Computed values

PBE run on In6MoO12 (R-3) (remark: doubtful: it includes the strain energy of another functional's geometry) finished: heat of formation = -1.5 eV/atom
HSE06@PBE run on BaLiAgGeSe4 (I-4), uniaxial [001] strain of +3%, laterally clamped finished: calculated direct band gap = 1.589 eV
GW (G0W0 from LDA) run on rock-salt BaS (Fm-3m), +0.5% biaxial strain in the (001) plane finished: calculated band gap = 3.6 eV [lab value: unstrained BaS (rock salt, Fm-3m): band gap = 3.8 eV (indirect)]
PBEsol run on AuSb4 (Ccce) (remark: doubtful) finished: near-Fermi-level density of states (DOS, window half-width ≈ 0.2 eV) = 0.437 states/eV per atom
r2SCAN run on KSrNbSbO6 (F-43m) finished: near-Fermi-level density of states (DOS, window half-width ≈ 0.2 eV) = 0.148 states/eV per atom
PBE+D3 run on Hg3STe2 (P3m1), -0.75% [0001] uniaxial strain finished: calculated band gap = 0.0 eV
PBEsol run on Sc2SSeTe, 2D sheet finished: average in-plane Young's modulus of the sheet = 79.67 N/m
WC run on Li8PbO6 (R-3) finished: effective mass of electrons = 0.63 m_e